Calculated properties

We ran r²SCAN on Ti3NbIn2C2 (space group P3m1) and found that its K0 is 148 GPa.

When Cu3Nb2O8 (space group P-1) is calculated with r²SCAN, the K0 is 118 GPa.

We ran r²SCAN on RbSrCl3 (space group R-3) and found that its K0 is 18 GPa.

We ran r2SCAN+U on β-Ni2P2O7 and found that its K0 is 150 GPa.

We ran r²SCAN on Li3FeSi2O7 (space group P63) and found that its K0 is 92 GPa.

We ran r²SCAN on Ti3Nb2C4 (space group C2/m) and found that its K0 is 223 GPa.

When YPt5Ga2 (space group I4/mmm) is calculated with r²SCAN, the K0 is 190 GPa.

We ran r²SCAN on Mn3Si (space group I4/mmm) and found that its K0 is 150 GPa.

When Hf4C2O (space group C2/m) is calculated with r²SCAN, the K0 is 193 GPa.

When Li2CrF6 (space group P21/c) is calculated with r2SCAN+U, the K0 is 57 GPa.

We ran r2SCAN+U on MnSn(BO3)2 (space group R-3) and found that its K0 is 153 GPa.

We ran r²SCAN on MgZn2Te3 (space group Cc) and found that its K0 is 45 GPa.

We ran r²SCAN on NbVSnC (space group P-3m1) and found that its K0 is 155 GPa.

We ran r²SCAN on Ca2SeBr2 (space group P-3m1) and found that its K0 is 16 GPa.

When K2MnO3 (space group Cmcm) is calculated with r2SCAN+U, the K0 is 63 GPa.

We ran r²SCAN on ZrTi3As4 (space group P3m1) and found that its K0 is 126 GPa.